First-principles data

Formula & System & Functional & Remark & Result \\
\hline
hydroxylated α-Al2O3(0001) slab carrying 15.3 bridging OH groups per square nanometer of surface & surface O atom (bonded to H and 2 Al, and to W of the adsorbate; donating 2 H bonds to O; level with the adsorbate-free surface's top heavy atom) beside the adsorbed product of the step O-H* + O-WF5* → (O)2WF4* + HF (earlier: WF6 binds at O-H and loses F as HF), adsorbed at an areal density of 0.73/nm² & HSE06 ΔSCF on r²SCAN+rVV10 geometries & its lab check passed, but had no case like this; the product may have lower forms & O 1s core ionization energy (relative to the vacuum level of the surface with no adsorbate, calibrated using one experimental peak) 536.11 eV; O 1s BE shift from the substrate signal 1.96 eV \\
Ge(100)-(2×1), with one F on each dimer atom & etch step (*Ge)2(*GeF)GeF + H2O(g) → (*Ge)2GeF(OH) + *GeHF (H2O breaking the Ge-Ge dimer bond), 1.28 nm² cell & r²SCAN+rVV10 & - & final-state length of the newly formed Ge–O bond 1.80 Å; final-state length of the newly formed Ge–H bond 1.52 Å \\